First-principles data

crystal & case & method & remark & H-bond distance as acceptor, measured to the H on the donor N [Å] \\
\hline
AlN(0001), with three F for every four top Al atoms & surface F atom (bonded to Al; accepting an H bond from N; 0.1 Å below the adsorbate-free surface's top heavy atom; F-Al 1.68 Å) beside intact adsorbed NH3, coverage 1.00 per nm² & r2SCAN+rVV10 & the slab has an unscreened polarization field; a bond of the surface opens & 2.11 \\